PbTaO3 (space group Pm-3m), at 20 GPa
functional: GGA-PBE
mean density of states in a window of roughly ±0.2 eV centred on E_F: 0.401 states/eV per atom

BiAl3O6 (space group Cm)
functional: GGA-PBE
crystallographic density D_x: 5.295 g/cm3
mean NN distance: 1.880 angstrom
length of lattice vector a: 14.75 angstrom
unit-cell parameter b: 2.978 angstrom
unit cell dimension c: 5.842 angstrom
angle between the a and c axes of the conventional cell: 109.4 deg

ZrSn₂SSe₅, two-dimensional structure
functional: GGA-PBEsol
remark: doubtful
valence band maximum below the vacuum level: 5.88 eV

Hf₂SnGeO₈ (space group Cm, no. 8)
functional: SevenNet-0 (machine-learned potential)
mean atomic volume: 13.9 Å^3/atom